Fm-3m AcH2(111) on P-6m2 GaSe(0001) | r2SCAN+rVV10 (remark: this method failed a lab check: work of separation) | ideal work of separation 0.632 J/m2
film of ScSi(010) (Cmcm) on ScGe(010) (Cmcm), lattice match 3 | r2SCAN+rVV10 | ideal work of separation 2.61 J/m2 | minimum atom–atom distance between film and substrate 2.73 Å | contact potential difference -0.160 eV
molybdite-structured MoO3(100) with an Ag(111) overlayer | r2SCAN+rVV10 (remark: this method failed a lab check: a work of adhesion's change between two substrates) | ideal work of separation 0.690 J/m2 | metal–substrate work of adhesion Wa (not exceeding 2σ_metal) 0.692 J/m2 | Young–Dupré contact angle 116 °
film of Pr(0001) (P63/mmc) on La(111) (Fm-3m) | r2SCAN+rVV10 | ideal work of separation 1.97 J/m2 | minimum atom–atom distance between film and substrate 3.68 Å | contact potential difference -0.0443 eV
film of NdPdBi(110) (F-43m) on Si(110) (Fd-3m) | r2SCAN+rVV10 | ideal work of separation 1.88 J/m2 | minimum atom–atom distance between film and substrate 2.41 Å | interface dipole -1.49 eV
P-3m1 Ni2In3(10-10) on Pm-3m LaZn(111) | r2SCAN+rVV10 | ideal work of separation 2.60 J/m2 | minimum atom–atom distance between film and substrate 2.55 Å | contact potential difference 1.76 eV
film of BaTe2(101) (I4/mcm) on Ba2OTe(001) (P4/nmm) | r2SCAN+rVV10 | ideal work of separation 0.451 J/m2 | minimum atom–atom distance between film and substrate 2.82 Å | interface dipole 1.05 eV
film of Ag3Sn(100) (Pmmn) on BaBiO3(001) (C2/m) | r2SCAN+rVV10 (remark: this method failed a lab check: work of separation) | ideal work of separation 0.762 J/m2
film of ZnSiO3(110) (C2/c) on MoTe2(0001) (P63/mmc) | r2SCAN+rVV10 | ideal work of separation 0.354 J/m2 | minimum atom–atom distance between film and substrate 3.02 Å | interface dipole 0.415 eV
film of Th(111) (Fm-3m) on ThSe(100) (Fm-3m) | r2SCAN+rVV10 | ideal work of separation 1.60 J/m2 | minimum atom–atom distance between film and substrate 3.12 Å | contact potential difference 0.868 eV
film of Cu(100) (Fm-3m) on MnAs(10-10) (P63/mmc) | r2SCAN+rVV10 | ideal work of separation 2.00 J/m2 | minimum atom–atom distance between film and substrate 2.29 Å | contact potential difference -0.295 eV
Fm-3m ScAs(100) on Fm-3m BaO(100), fit 2 | r2SCAN+rVV10 (remark: this method failed a lab check: work of separation) | ideal work of separation 0.706 J/m2
film of Pt(111) (Fm-3m) on Ni3B(010) (Pnma) | r2SCAN+rVV10 | ideal work of separation 4.50 J/m2 | minimum atom–atom distance between film and substrate 2.35 Å | contact potential difference 0.896 eV
film of MoO3(100) (Pnma) on La2O2Se(0001) (P-3m1) | r2SCAN+rVV10 | ideal work of separation 0.490 J/m2 | minimum atom–atom distance between film and substrate 2.72 Å | interface dipole 1.44 eV
film of BaTiO3(110) (P4mm) on ScAlN2(110) (Pmc21) [wurtzite (10-10)] | r2SCAN+rVV10 | ideal work of separation 1.54 J/m2 | minimum atom–atom distance between film and substrate 1.84 Å | interface dipole -0.699 eV
film of CaTiO3(100) (Pnma) on MgF2(100) (P42/mnm), lattice match 2 | r2SCAN+rVV10 | ideal work of separation 1.51 J/m2 | minimum atom–atom distance between film and substrate 1.99 Å | interface dipole -1.78 eV